Calculated properties

cesium tellurium iodide (Cs2TeI6) (space group No. 225) | optB86b-vdW | heat of formation: -0.86 eV per atom
Ag3F14V2 (space group No. 143) | r2SCAN+U | heat of formation: -2.21 eV per atom
MgOTi (space group No. 156) | r2SCAN+rVV10 | heat of formation: -1.90 eV per atom
CuO3Ta (space group No. 12) | DFT-r2SCAN | heat of formation: -2.28 eV per atom
CsFrTe (space group No. 216) | r2SCAN+rVV10 | heat of formation: -1.19 eV per atom
BLiRh3 (space group No. 221) | DFT-r2SCAN | heat of formation: -0.14 eV per atom
Ba2O6TaTl (space group No. 225) | DFT-r2SCAN | heat of formation: -2.68 eV per atom
Hg2KTl (space group No. 194) | DFT-r2SCAN | heat of formation: -0.19 eV per atom
AgVO3 (space group Cmme) | DFT-PBE | heat of formation: -1.70 eV per atom
iron(II) sulfide (FeS) (space group No. 5) | r2SCAN+rVV10 | heat of formation: -0.47 eV per atom; vs experimental value: FeS (α, P-62c): formation enthalpy -96.2 kJ/mol (298 K)
AgCs2F6K (space group No. 225) | r2SCAN+rVV10 | heat of formation: -2.42 eV per atom
Mn6Na5O36Pd12 (space group No. 8) | r2SCAN+U | heat of formation: -1.13 eV per atom
La2AsH3 (space group P-3m1) | DFT-r2SCAN | heat of formation: -1.09 eV per atom
SiTe3Y (space group No. 14) | DFT-r2SCAN | heat of formation: -0.87 eV per atom
B2K2O6Ti (space group No. 166) | r2SCAN+rVV10 | heat of formation: -2.77 eV per atom
Br6Na2Pd (space group No. 87) | r2SCAN+rVV10 | heat of formation: -0.89 eV per atom
BClCs2F4 (space group No. 140) | DFT-r2SCAN | heat of formation: -2.96 eV per atom
Dy4La2O9 (space group No. 8) | DFT-r2SCAN | heat of formation: -3.80 eV per atom
CuMn2O4 (space group P4122) | DFT-r2SCAN | heat of formation: -1.65 eV per atom
MgNi2Si (space group No. 59) | DFT-PBE | heat of formation: -0.40 eV per atom
NiAs-type aluminum phosphide (space group No. 194) | DFT-r2SCAN | heat of formation: -0.44 eV per atom; vs experimental value: AlP (F-43m): formation enthalpy -166.5 kJ/mol (single crystal, 298 K)
Cu4KS3 (space group No. 194) | DFT-r2SCAN | heat of formation: -0.50 eV per atom
lead dioxide (PbO2) (space group No. 137) | optB86b-vdW | heat of formation: -0.90 eV per atom; vs experimental value: PbO2 (β, P42/mnm): formation enthalpy -66.12 kcal/mol (298 K)
Mg2NiTaO6 (space group R3) | r2SCAN+U | heat of formation: -2.58 eV per atom
Li4BeN2 (space group Pnnm) | DFT-PBE | heat of formation: -0.54 eV per atom
CsK2Au3Bi2 (space group R-3m) | r2SCAN+rVV10 | heat of formation: -0.44 eV per atom
NaAlGeO4 (space group Pnma), no spin | DFT-r2SCAN | heat of formation: -2.39 eV per atom
Ag2MnGaTe4 (space group P2221) | DFT-r2SCAN | heat of formation: -0.30 eV per atom
AgHgNaO2 (space group No. 9) | r2SCAN+rVV10 | heat of formation: -0.71 eV per atom
In4K3Li5 (space group No. 23) | DFT-r2SCAN | heat of formation: -0.21 eV per atom
BiMgNa (space group No. 129) | r2SCAN+rVV10 | heat of formation: -0.52 eV per atom
lithium teflate (LiTeOF5) (space group No. 12) | r2SCAN+D4 | heat of formation: -2.21 eV per atom